First-principles data

At the HSE06 level, Sb4S5Cl2 in Pnma shows a calculated E$_{g}$^dir of 2.40 eV, a bandgap calculated with spin–orbit coupling (SOC) of 2.35 eV and a calculated lowest direct energy gap with spin–orbit effects of 2.35 eV.
According to GW (G0W0 from r2SCAN), Dion–Jacobson BiCsNb2O7 has a calculated E$_{g}$^dir of 4.43 eV, a QP renormalization factor Z$_{VBM}$ of 0.76, a Z(CBM) of 0.79, a bandgap calculated with spin–orbit coupling (SOC) of 4.33 eV and a calculated lowest direct energy gap with spin–orbit effects of 4.43 eV.
According to HSE06, O6 Ru1 Sr1 Ta1 in P312, no. 149 has a calculated E$_{g}$^dir of 2.91 eV.
According to HSE06, C$_{4}$H$_{7}$N$_{3}$O$_{5}$S in Cc, no. 9 has a calculated E$_{g}$^dir of 4.82 eV and a bandgap calculated with spin–orbit coupling (SOC) of 4.80 eV.
According to HSE06, ScAm2TaO7 in Imma has a calculated E$_{g}$^dir of 2.59 eV.
At the HSE06 level, Ca2 Co1 Li1 N2 in P4$_{2}$/mnm, no. 136 shows a calculated E$_{g}$^dir of 2.29 eV.
At the HSE06 level, SrRhIrP2 in P3221 shows a calculated E$_{g}$^dir of 0.62 eV, a bandgap calculated with spin–orbit coupling (SOC) of 0.55 eV and a calculated lowest direct energy gap with spin–orbit effects of 0.56 eV.
According to GW (G0W0 from r2SCAN), monoclinic WO$_{3}$ in P2$_{1}$/c, no. 14 has a calculated E$_{g}$^dir of 3.12 eV, a QP renormalization factor Z$_{VBM}$ of 0.73, a Z(CBM) of 0.79, a bandgap calculated with spin–orbit coupling (SOC) of 3.05 eV and a calculated lowest direct energy gap with spin–orbit effects of 3.05 eV. In experiments on it, the smallest direct gap is 3.5 eV (direct optical gap, photoelectrochemical) and the band gap is 2.8 eV (approximate).
According to HSE06, Ca2 Ce1 F8 in C2/m, no. 12 has a calculated E$_{g}$^dir of 3.91 eV and a bandgap calculated with spin–orbit coupling (SOC) of 3.79 eV.
At the HSE06 level, C$_{14}$H$_{8}$CuF$_{4}$O$_{5}$ in P-1, no. 2 shows a calculated E$_{g}$^dir of 3.55 eV.
At the HSE06 level, Na1 O4 Rb3 Ti1 in P2$_{1}$/c, no. 14 shows a calculated E$_{g}$^dir of 4.89 eV and a bandgap calculated with spin–orbit coupling (SOC) of 4.87 eV.
According to HSE06, Hg3HfSe2Cl6 in P-3m1 has a calculated E$_{g}$^dir of 4.22 eV, a bandgap calculated with spin–orbit coupling (SOC) of 4.09 eV and a calculated lowest direct energy gap with spin–orbit effects of 4.21 eV.
According to r²SCAN, F6 K3 Pu1 in P2$_{1}$/c, no. 14 has a calculated E$_{g}$^dir of 1.41 eV and a bandgap calculated with spin–orbit coupling (SOC) of 1.17 eV.
According to HSE06, Sc2 Se6 Tl3 Y1 in C2/m, no. 12 has a calculated E$_{g}$^dir of 1.83 eV, a bandgap calculated with spin–orbit coupling (SOC) of 1.13 eV and a calculated lowest direct energy gap with spin–orbit effects of 1.58 eV.
At the HSE06 level, C$_{12}$H$_{10}$N$_{4}$O$_{2}$ in C2/c, no. 15 shows a calculated E$_{g}$^dir of 4.67 eV and a bandgap calculated with spin–orbit coupling (SOC) of 4.65 eV.
According to HSE06, Cl8 Fe1 Tl5 in F-43m, no. 216 has a calculated E$_{g}$^dir of 2.25 eV and a bandgap calculated with spin–orbit coupling (SOC) of 2.22 eV.